Calculated properties

Within PBE0-D3(BJ)//ωB97X-D3(BJ), the gas-phase dissociative electron attachment e⁻ + Ti(MeCp)H3 → TiH3⁻ + MeCp (remark: not checked against measurements) is found to have a 0 K thermochemical threshold energy of 2.67 eV. bulk diffusion of Sb in Ru was studied in RPBE (remark: the same calculation in r2SCAN missed its lab check), where its energy of Sb in the substitutional position above its ground-state configuration there equals 0.00 eV and its energy difference between the substitutional Sb–vacancy pair on Ru sites and the most stable state of Sb there equals 2.03 eV. Within DFT (r2SCAN), an In atom (bonded to 5 O and 1 H; to 6 O without the defect; 2.02 Å from the defect) at an O vacancy holding one H (charge -1; as H on metal; the missing O was bonded to 4 In; nearest metals In at 1.9 Å, In at 2.2 Å, In at 2.4 Å, In at 2.4 Å and In at 3.4 Å) in amorphous-phase In2O3 (remark: such values missed their lab check, which had only other elements; a learned potential made the glass; it may ionize in a larger cell; metals trap two of the electrons, and in HSE06 such forms are almost never as stable as charge +1; includes a lasting rearrangement of the glass) is found to have a ¹¹⁵In C_Q of -275 MHz and a quadrupolar asymmetry parameter ηQ of 0.62. Within r²SCAN + one-dimensional multiphonon theory with HSE06 coupling, the point defect Ag_{Zr} in monoclinic ZrO2 [P21/c, #14] (μ_tot(q = -2) = 1 μB, μ_tot(q = -3) = 0 μB) (remark: such values missed their lab check badly, and real capture can be far faster) is found to have a σn (direct multiphonon, 300 K, q = -2) of 1.6e-21 cm².